First-principles data

Within LDA, TiAl3 [I4/mmm] is found to have a density of states within about 0.4 eV of the Fermi level of 0.389 states/eV per atom.

Within HSE, In(Sn) (6-fold site) in CaSn2 [R-3m] (6.25% In doping) is found to have a density of states within about 0.4 eV of the Fermi level of 0.101 states/eV per atom.

Within MS-PBEl, Ir2Ni4In2C [P4/mmm] (remark: doubtful: the average over energy may be far from the value at the Fermi level itself, and can even change the other way) is found to have a density of states within about 0.4 eV of the Fermi level of 0.488 states/eV per atom.

Within HISS, In substituting for Pd in PdAu2Zn5 [C2/m] (1 in 4) is found to have a density of states within about 0.4 eV of the Fermi level of 0.189 states/eV per atom.

Within r²SCAN, La(Y)^{×} in La3YGa4 [P4/mmm] (calculated in a cell of 32 atoms) is found to have a density of states within about 0.4 eV of the Fermi level of 0.542 states/eV per atom.

4H-NbSe2 was studied in HSE06+D3(BJ), where its density of states within about 0.4 eV of the Fermi level equals 0.596 states/eV per atom.

Within HSE, Ag substituting for Rh (site 2 of 3) in Sr2Rh4NiSb3 [C222] (1 in 12) is found to have a density of states within about 0.4 eV of the Fermi level of 0.467 states/eV per atom, a spin polarisation near the Fermi level of -8.27 %, a net spin moment of the cell of 3.317 μB and a largest spin moment on one atom of 1.335 μB.

Within GGA-PBEsol, Ca(Sn)^{×} (8-fold site) in CaMg4Sn3 [P4/mmm] (calculated in a cell of 32 atoms) is found to have a density of states within about 0.4 eV of the Fermi level of 0.386 states/eV per atom.

Within GGA-PBEsol, Se(C) in Cr4AuGaC2 [P-6m2] (1 out of 8) (remark: doubtful: the cells may be in different spin or electronic states, so their differences needn't come from the stated change) is found to have a density of states within about 0.4 eV of the Fermi level of 0.947 states/eV per atom.

TiPd2Cd [P4/mmm] was studied in GGA-PBEsol, where its density of states within about 0.4 eV of the Fermi level equals 0.883 states/eV per atom.

In(Cu) (site 1 of 2) in SrCu3O4 [Cmmm] (1 out of 12) was studied in GGA-PBEsol, where its density of states within about 0.4 eV of the Fermi level equals 0.331 states/eV per atom, its spin polarisation near the Fermi level equals -0.43 % and its largest spin moment on one atom equals 0.197 μB.

Ti(Pd)^{×} (site 3 of 3) in Ti2Pd3Te8Se2 [P3m1] (calculated in a cell of 45 atoms) was studied in optB88-vdW, where its density of states within about 0.4 eV of the Fermi level equals 0.580 states/eV per atom.